breakdown of Al(CH₃)₂ already adsorbed on Al/Rh-terminated RhAl(110) into Al(CH₃)* and CH₃*; r2SCAN+rVV10//rev-vdW-DF2 (remark: the same calculation in rev-vdW-DF2 missed its lab check); activation barrier from the adsorbed reactant: 0.29 eV
the reaction CH2C* → CHC* + H* on Si-terminated C49-TiSi2(021) (axes a < c < b); RPBE//rev-vdW-DF2; activation barrier from the adsorbed reactant: 0.95 eV
reaction CH3CH2C* → CH3CHC* + H* on Si-terminated ZrSi2(021) (axes c < a < b); optB88-vdW//rev-vdW-DF2 (remark: the same calculation in rev-vdW-DF2 missed its lab check); activation barrier from the adsorbed reactant: 0.82 eV
the reaction Ru(C6H6)(chd)* → Ru(chd)* + C6H6* on Al-terminated RuAl(100), chd: 1,3-cyclohexadiene; RPBE//rev-vdW-DF2 (remark: only an estimate, as no saddle converged; the reactant is unbound in this method, so this means little); activation barrier from the adsorbed reactant: 1.64 eV
dissociation of adsorbed SiHF into adsorbed SiF and H on Mo(110); rev-vdW-DF2 (remark: this method missed its lab check); activation barrier from the adsorbed reactant: 0.13 eV
dissociation of adsorbed WCl₃ into adsorbed WCl₂ and Cl on W(110); rev-vdW-DF2 (remark: this method missed its lab check; the barrier may be far too high, as the path may not begin at the reactant's lowest pose; further bonds break past the saddle); activation barrier from the adsorbed reactant: 0.56 eV
reaction Rh(C2H4)2(Cp)* → Rh(C2H4)2* + (Cp)* on Rh(111) precovered with 12.7 H per nm², 1.57 nm² surface supercell; r2SCAN+rVV10//rev-vdW-DF2 (remark: the same calculation in rev-vdW-DF2 missed its lab check on clean surfaces' barriers; DFT didn't follow the whole path; the saddle is mainly another motion than the bond's breaking; the slab's lower magnetic state isn't used); activation barrier from the adsorbed reactant: 0.46 eV
N₂H₄* → NH₂NH* + H* on Ru(0001) precovered with 11.8 O/nm², 1.02 nm² surface supercell; optB88-vdW//rev-vdW-DF2 (remark: the same calculation in rev-vdW-DF2 missed its lab check on clean surfaces' barriers); activation barrier from the adsorbed reactant: 1.58 eV; reverse activation barrier from the separately adsorbed products: 1.35 eV; energy of the transition state less that on the clean surface, both relative to the gas: 0.87 eV
reaction AlH(acac)* → Al(acac)* + H* on Cu(111), acac: acetylacetonate; optB88-vdW//rev-vdW-DF2 (remark: the same calculation in rev-vdW-DF2 missed its lab check); activation barrier from the adsorbed reactant: 0.26 eV
splitting of CHCO* into co-products CH* and CO* on the (211) face of iridium; RPBE//rev-vdW-DF2; activation barrier from the adsorbed reactant: 0.08 eV
TaBr₂(ads) → TaBr(ads) + Br(ads) on ε-TaN(10-11) (N termination); RPBE//rev-vdW-DF2; activation barrier from the adsorbed reactant: 0.10 eV
the reaction cyclo[C(CH2CH3)(SiCl3)CHCHCHCH]* → (EtCp)* + SiCl3* on Ni/Si-terminated NiSi(111); r2SCAN+rVV10//rev-vdW-DF2 (remark: the same calculation in rev-vdW-DF2 missed its lab check; a lower path, on which other bonds change too, may exist); activation barrier from the adsorbed reactant: 2.25 eV; energy of the transition state relative to the gas-phase reactant: 0.16 eV
elementary step cyclo-CH(SiI₂)CHCHCHCH* → (Cp)* + SiI₂* on the Si termination of MnP-type RhSi(011) (lattice parameters b < a < c); rev-vdW-DF2 (remark: this method missed its lab check); activation barrier from the adsorbed reactant: 1.00 eV
the reaction CH3C(CH3)NH* → CH3C(CH3)N* + H* on Si-terminated hexagonal MoSi2(10-11); r2SCAN+rVV10//rev-vdW-DF2 (remark: the same calculation in rev-vdW-DF2 missed its lab check); activation barrier from the adsorbed reactant: 1.17 eV; energy of the transition state relative to the gas-phase reactant: -0.95 eV
splitting of surface-bound CNH into surface-bound CN and one hydrogen adatom on the (001) face of beta-Mo₂N terminated by molybdenum and nitrogen; r2SCAN+rVV10//rev-vdW-DF2 (remark: the same calculation in rev-vdW-DF2 missed its lab check; the program warned about an electronic state); activation barrier from the adsorbed reactant: 0.85 eV
dissociation of adsorbed AlH₂(N(CH₃)₃) into adsorbed AlH₂ and adsorbed N(CH₃)₃ on Al/Ni-terminated NiAl(110); optB88-vdW//rev-vdW-DF2 (remark: the same calculation in rev-vdW-DF2 missed its lab check); activation barrier from the adsorbed reactant: 0.69 eV
dissociation of adsorbed CH₂CH₂OH into adsorbed CH₂CHOH and H on Ni(111); optB88-vdW//rev-vdW-DF2 (remark: the same calculation in rev-vdW-DF2 missed its lab check); activation barrier from the adsorbed reactant: 0.59 eV
surface reaction CH₃CH(CH)CH₃_ads → CH₃CH(C)CH₃_ads + H_ads on CoAl(110), Al/Co termination; rev-vdW-DF2 (remark: this method missed its lab check); activation barrier from the adsorbed reactant: 0.01 eV
SiI₃CH₂CHCH₂_ads → SiI₂CH₂CHCH₂_ads + I_ads on silicon-terminated CoSi₂(111); optB88-vdW//rev-vdW-DF2 (remark: the same calculation in rev-vdW-DF2 missed its lab check); activation barrier from the adsorbed reactant: 0.54 eV; energy of the transition state relative to the gas-phase reactant: -0.36 eV
reaction Ti(N(CH3)2)2Cp(NH)* → Ti(N(CH3)2)2CpN* + H* on N/Ti-terminated TiN(100); optB88-vdW//rev-vdW-DF2 (remark: the same calculation in rev-vdW-DF2 missed its lab check); activation barrier from the adsorbed reactant: 1.59 eV
reaction Al(CH3CH(CH2)CH3)2(CH3)* → Al(CH3CH(CH2)CH3)(CH3)* + CH3CH(CH2)CH3* on Al-terminated γ-TiAl(110); r2SCAN+rVV10//rev-vdW-DF2 (remark: the same calculation in rev-vdW-DF2 missed its lab check; the slab's lower magnetic state isn't used); activation barrier from the adsorbed reactant: 0.15 eV; energy of the transition state relative to the gas-phase reactant: -1.23 eV
splitting of adsorbed CO into adsorbed carbon and adsorbed O on Si-terminated Mo₅Si₃(110); r2SCAN+rVV10//rev-vdW-DF2 (remark: the same calculation in rev-vdW-DF2 missed its lab check; the surface itself rearranges; a much lower path may exist); activation barrier from the adsorbed reactant: 2.09 eV; energy of the transition state relative to the gas-phase reactant: 0.37 eV